Computed values

| compound | case | functional | remark | infrared intensity gained (per cell, as that of one line of the same height) [km/mol] |
|---|---|---|---|---|
| (2×1) Si(001) with H termination everywhere else | gain peak (mostly the antisymmetric stretch of H bonded to B and Si) in the infrared difference spectrum (after less before, reacting groups only, field normal to the surface, 20 cm-1 line width) of the step B2H6(g) → BH3* + BH3(g) (at the two atoms of one dimer (bare Si and bare Ge)), 2.4 nm² supercell | r2SCAN+rVV10 | not checked against measurements; this method's intensities are noisy on Si and Ge, and weak ones by twofold or more; the product may have lower forms | 4.2 |
| amorphous SiO2 with 4.1 OH per nm² | gain peak (mostly the umbrella of CH3 bonded to Si) in the infrared difference spectrum (after less before, reacting groups only, field normal to the surface, 20 cm-1 line width) of the step O-H* + SiMe3Cl → O-SiMe2Cl* + CH4, 1.5 nm² cell | r2SCAN+rVV10 | not checked against measurements; one small patch, and a learned potential made the glass; the product may have lower forms | 24 |